Computed values

compound	symmetry	case	theory	theoretical smallest direct gap [eV]
scheelite-type BaWO4	I41/a	+1% biaxial strain in the (001) plane	DD-r2SCANH	7.957